* low-density amorphous InGaZnO₄ (4.75 g/cm³), O atom (bonded to 1 In, 1 Ga and 1 Zn at 1.81 to 2.16 Å), quenched, defect-free, sample ID 5: HSE06 on r2SCAN geometries (remark: such values missed their lab check; a learned potential made the glass; the sign means little, as η is near 1) quadrupole coupling C_Q of ¹⁷O -3.73 MHz
* amorphous SiO2 with 4.1 OH per nm², reaction O-H* + SiH3(NiPr2) → O-SiH3* + HNiPr2 (first ligand exchange), 1.45 nm² cell: transition-state theory on HSE06-D3(BJ)//r2SCAN+rVV10 (remark: r2SCAN+rVV10 missed its lab check on barriers; one patch of a glass that a learned potential made; the products lie above the transition state; the reference surface relaxed to a lower form) log10 of the rate constant of crossing the barrier in s⁻¹ (from the adsorbed state, 100 °C) 8.3, log10 of the rate constant of crossing the barrier in s⁻¹ (from the adsorbed state, 200 °C) 9.1, log10 of the rate constant of crossing the barrier in s⁻¹ (from the adsorbed state, 300 °C) 9.6, log10 of the rate constant of crossing the barrier in s⁻¹ (from the adsorbed state, 400 °C) 10.0